the Cs2MgCl4 (100) surface (space group I4/mmm) (12.6 Å slab) was studied in LAK, where its calculated band gap Eg equals 4.71 eV. MnFe4Co3 (space group R-3m) was studied in r²SCAN, where its electronic DOS in a window of about ±0.4 eV centered on the Fermi energy equals 0.459 states/eV per atom, its spin polarization near the Fermi level equals -28.18 % and its largest atomic spin magnetic moment equals 3.216 Bohr magnetons.